DFT results

Q: What does r²SCAN give for the recoil ejection of Cl from the surface of β-Si3N4(0001) with 6.0 NH2 and 6.0 NH per nm², then modified (added HCl: 0.7 per nm²) (kick along the outward normal to the Cl atom, which has no covalent bonds to the surface and is outermost, 1.50 nm² cell at 0 K)?
A: The Cl-H distance at its nearest contact with the surface (before the kick) is 1.92 Å.